Simulation summary

crystal  space group  case  method  remark  direction-averaged hole mass mh (harmonic mean) [m_e]
Ba3SrTa2O9  P-3m1, No. 164  +2% biaxial strain in the (11-20) plane  DFT (LDA)  doubtful  1.719